Computed values

When the LuOs3B2(10-10) surface (P6/mmm) is calculated with RPBE (remark: on the LuOs side of (10−10), next to Lu and Os), the dissociation barrier of adsorbed N2 (RPBE) is 1.02 eV, the RPBE energy of N2 fragments coadsorbed on neighboring sites is -1.83 eV and the transition-state energy E_TS for dissociative adsorption of N2 with the RPBE functional is -0.299 eV.